Calculations on the rubidium zirconium titanium oxide Rb2ZrTi2O7 (space group P21/m, #11) with DFT-r2SCAN yield a volume of 15 Å³/atom.
Calculations on the radium copper oxide RaCuO2 (space group P42/mmc, #131) with r²SCAN+U yield a volume of 16 Å³/atom.
Calculations on a (001) slab of Ir-Ga-Sn compound Ir2Ga2Sn (space group P-4c2, #116) with DFT-r2SCAN yield a work function of 4.5 eV.
Calculations on Ti7Hf15PtPdO48 (space group Cmm2, #35) with r²SCANh yield a magnetic moment of 0.0 μB/atom.
Calculations on the dysprosium uranium oxide DyUO4 (space group Fd-3m, #227) with DFT-r2SCAN yield a density of 10.10 g/cm³ and an energy above competing phases of 26 meV/atom.
Calculations on the (010) surface of Sr2Bi3O6 (space group Amm2) (slab: large) with the study of adsorption in HSE06+D4 (starting from r²SCAN's structures) yield an adsorption energy of H by HSE06+D4 of -0.67 eV.
Calculations on the iron platinum silicide Fe2PtSi (space group F-43m, #216) (elements: metals) with DFT-r2SCAN yield an energy of the cheapest swap of two unlike atoms of 0.09 eV.
With DFT-r2SCAN, we obtain for the (211) surface of AgInSnSeS3 (space group Ima2) a surface energy of 0.4 J/m2.
With DFT-r2SCAN, we obtain for a (112) slab of Zr-In-Ga-Sn compound Zr5In7Ga5Sn3 (space group I4/m, #87) a surface energy of 0.9 J/m2.
Calculations on TiCu2As2 (space group P-3m1) with r²SCAN+rVV10 yield a calculated band gap of 0.0 eV.
With r²SCAN+rVV10, we obtain for a (100) slab of ordered Mg0.5Cd0.5Se (space group P-4m2, #115) (remark: from the mean of two faces 0.3 eV apart) a semilocal electron affinity of 4.24 eV and a semilocal ionisation energy of 6.28 eV.
With DFT-HSE06, we obtain for the scandium indium oxide ScInO3 (space group R3c, #161) a formation energy of -2.6 eV/atom.
With DFT-HSE06, we obtain for Cu2CaSiSe4 (space group I-42m, #121) a calculated least direct gap of 2.57 eV.
With r²SCAN+rVV10, we obtain for Sn3GaMnAg7Te4Se8 (space group P1, #1) a density of 5.91 g/cm³, an energy above competing phases of 63 meV/atom and a cohesive energy of 3.23 eV/atom.
With DFT-r2SCAN, we obtain for the (001) surface of HfGa2 (space group I41/amd) a surface energy of 1.4 J/m2.
Calculations on ordered MgSe0.5S0.5 (space group Pnma, #62) with SCAN yield a formation energy of -1.5 eV/atom.
Measurements on In0.5Al0.5N (alloy, wurtzite, P63mc) find an optical gap of 2.56 eV (film, sputtered on sapphire, degenerate n-type 10^20-10^21 cm-3, Burstein-Moss shifted). Calculations on ordered In0.5Al0.5N (space group Pmc21, #26) with DFT-HSE06 yield a calculated least direct gap of 2.51 eV and a calculated band gap with spin-orbit coupling of 2.51 eV.
With DFT-r2SCAN, we obtain for ordered In0.5Ga0.5S (space group Pmn21, #31) a volume of 23 Å³/atom.
Calculations on a (010) slab of Ti-Cu-Pb compound Ti2Cu4Pb (space group Cmcm, #63) (slab: large) with DFT-r2SCAN yield an adsorption energy of H by r2SCAN of -0.29 eV, an adsorption energy of OH by r2SCAN of -0.23 eV and an adsorption energy of H less that of OH by r2SCAN of -0.06 eV.
Calculations on Na2La2AlV2O10 (space group I4/mmm) with DFT-r2SCAN yield a formation energy of -3.0 eV/atom.
Calculations on the gallium aluminum sulfide Ga2AlS4 (space group P-3m1, #164) with r²SCAN+rVV10 yield a shear modulus of 24 GPa and a Young's modulus of 60 GPa.
Calculations on a (101) slab of marcasite-type cobalt ditelluride with DFT-r2SCAN yield a surface energy of 0.4 J/m2.
With r²SCAN+U, we obtain for vanadium(V) oxide arsenate (space group P212121, #19) a shear modulus of 61 GPa and a Young's modulus of 150 GPa.
With r²SCAN+U, scaled to measurement, we obtain for MgBe2P2O8 (space group P21/c, #14) an energy of Mn²⁺'s emission from r2SCAN+U of 1.87 eV.